Calculated properties

crystal, system, theory, remark, result
O₂(ads) → 2 O(ads) on Ru(101̄5) with 8.9 preadsorbed O atoms per nm², surface cell area 1.35 nm², optB88-vdW//rev-vdW-DF2, "not checked against measurements; the layer rearranges into a higher form than its reference, and a lower one may exist; the search may have missed a lower arrangement of the layer", reaction energy with each species adsorbed separately -2.17 eV
amorphous ZrO2, "reaction Zr-O + H2S → Zr-SH + H-O of one molecule with one Zr-O bond, at one 2.23 Å bond picked for a low transition state, with the attacked Zr bonded to 6 O, and the leaving O to 4 Zr at angles of 96°, 100° and 121° to the bond", PBE0-D3(BJ) on r2SCAN+rVV10 geometries, the same calculation in r2SCAN+rVV10 missed its lab check on reaction energies; a learned potential made the glass; other bonds change too; the search is unsure in glasses with a metal; the attacked bond doesn't fully break, reaction energy relative to the gas-phase molecule and the pristine glass (negative = exothermic) 0.14 eV
otherwise uncovered (110) surface of GaSb, "reaction PHC(CH3)3* → PH* + H* + CH2C(CH3)2(g) (β-hydride elimination; the group's β H atom goes to a surface Sb atom that is three or more bonds from its site) at two bonded surface atoms (Ga-PHC(CH3)3 and Sb-H), 1.58 nm² surface cell", HSE06-D3(BJ)//r2SCAN+rVV10, not checked against measurements, "ΔE to the non-interacting products (reaction energy) 3.26 eV; ΔE_rxn (adsorbed products, before desorption) 2.83 eV; energy needed to release the adsorbed product into the gas phase 0.43 eV"
reaction Hf(MeCp)* → Hf(cyclo[C(CH2)CHCHCHCH])* + H* on Hf/N-terminated HfN(100), -, r2SCAN+rVV10//rev-vdW-DF2, this method puts whole depositions too far uphill, reaction energy with each species adsorbed separately -0.50 eV